DFT results

BaCa2P2 in P-3m1 was studied in r2SCAN meta-GGA, where its computed energy gap equals 1.8 eV.
Sr3Sc2O6 (strontium scandium oxide) in I4/mmm, tetragonal was studied in r2SCAN meta-GGA, where its formation energy per atom equals -3.4 eV per atom.
ordered AlP0.5As0.25Sb0.25 in P-4m2, tetragonal was studied in DFT (PBEsol) (remark: doubtful), where its hole effective mass (harmonic mean over directions) equals 0.349 m_e.
Within DFT (PBEsol), GaAlIn4P2As4 in Cm, monoclinic (biaxially strained by +1.5% in the (001) plane) is found to have a strain energy of 4.622 meV atom⁻¹ and a ⟨σ_∥⟩ (tension positive) of 1.879 GPa.
GeSiC in P3m1, trigonal (uniaxial [0001] strain of -3%) was studied in r2SCAN+SOC, where its density of states within about 0.2 eV of the Fermi energy equals 0.164 states/eV per atom and its uniaxial stress (+ tensile, − compressive) equals -7.872 GPa.
ScZr4TaSi4 (scandium zirconium tantalum silicide) in P4/m, tetragonal was studied in PET-OMat-S (machine-learned potential) (remark: without LO-TO splitting), where its maximum zone-center phonon frequency (no LO-TO splitting) equals 409 cm-1.
Within r2SCAN+D3(BJ)-ATM, K2RbFrOBr2 in I4mm, tetragonal (keeping the FrRbK2OI2 lattice) is found to have a softest optical mode frequency at q = 0 (negative if unstable) of 33.30 cm-1, an orientationally averaged electronic relative permittivity ε_r,∞ of 2.601 and a directionally averaged long-wavelength refractive index of 1.613.
TiMo3S5Se3 in P3m1 was studied in HSE06 hybrid DFT, where its computed energy gap equals 0.0 eV.
Within SevenNet-l3i5 (machine-learned potential), ordered In0.4Al0.6As0.6P0.4 in R3m, rhombohedral (ε_biax = +1% in the (0001) plane, all other strains zero) is found to have a strain energy of 2.269 meV atom⁻¹ and a ⟨σ_∥⟩ (tension positive) of 1.439 GPa.
Within HSE12, ZnGa7 in Fm-3m is found to have an atomic volume of 18 Å^3/atom.
Within DD-PBE0, BeZn2S3 in R3m is found to have a computed energy gap of 4.2 eV.
the La-Pt-Cd compound La2Pt2Cd in C2/m, monoclinic was studied in DFT (PBEsol), where its computed energy gap equals 0.0 eV.
ordered K1.5Rb0.5GeAs2 in Cm, monoclinic (+2% uniaxial deformation along [100], cell otherwise fixed) was studied in DFT (PBEsol), where its computed energy gap equals 0.8 eV.
Within HSE06 hybrid DFT, the Mo-Rh-Al compound MoRh3Al2 in P4/mmm, tetragonal is found to have a density of states within about 0.2 eV of the Fermi energy of 0.188 states/eV per atom, a G_H of 146.0 GPa, a modulus of elasticity (Hill average) of 366.3 GPa, a c11 of 465.5 GPa, a c12 of 118.1 GPa and a c13 of 166.8 GPa.
Within r2SCAN meta-GGA, Pb3S2Se in I4/mmm is found to have a formation energy per atom of -0.7 eV per atom.
ordered MgSn0.5Ge0.5N2 in Pmn21, orthorhombic (uniaxial [100] strain of -1%) was studied in DFT (PBEsol) (remark: without LO-TO splitting), where its maximum zone-center phonon frequency (no LO-TO splitting) equals 715 cm-1.